Formula; Space group; Case; Functional; Result
HgKAs; P6_3/mmc, hexagonal; Sn substituting for As, dopant: Sn, 5.56%; GGA-PBEsol; "length of lattice vector a 4.534 Å; lattice parameter c 10.03 Å; ⟨dNN⟩ (dopant site, 3-fold coordination) 2.698 Å; volumetric strain based on volume per atom 1.264 %"
FeCo2Ni2; -; (100) film, about 11 Å thick (on the ordered crystal's own axes); r²SCAN; "electronic DOS in a window of about ±0.2 eV centered on the Fermi energy 0.930 states/eV per atom; spin polarisation of the electronic states near the Fermi level -69.75 %; maximum spin magnetic moment on a single atom 2.943 μB"